Simulation summary

Tl5Th3 (110) surface (Cmcm), terminated by Tl over Tl by DFT (r2SCAN) → work function Φ 3.98 eV
ZnxCd1−xS (x = 0.891) (F-43m), disordered solid solution by DFT (r2SCAN) → ΔHf -0.96 eV per atom